First-principles data

rev-vdW-DF2 run on surface reaction Ti(CH3)Cl3(ads) + AlH2(ads) → Ti(CH3)Cl2(ads) + AlH2Cl(ads) on Al-terminated Al3Ti(110) finished: breaking Ti-Cl bond distance at the TS = 3.39 Å, r(Cl···Al) of the newly forming bond in the transition structure = 2.35 Å, modulus of the imaginary harmonic frequency of the transition structure on a rigid slab = 34 cm-1, net adsorbate charge at the transition state from Bader analysis = -2.05 e, ΔZPE‡ (forward) = 0.00 eV
rev-vdW-DF2 run on the reaction Ti(CH3)Cl3* → Ti(CH3)Cl2* + Cl* on Si/Ti-terminated C54-TiSi2(131) (axes a < b < c) (remark: the barrier may be too low, as DFT didn't follow the whole path; it probably has a faster way to split) finished: breaking Ti-Cl bond distance at the TS = 3.69 Å, modulus of the imaginary harmonic frequency of the transition structure on a rigid slab = 25 cm-1, net adsorbate charge at the transition state from Bader analysis = -0.81 e, ΔZPE‡ (forward) = -0.02 eV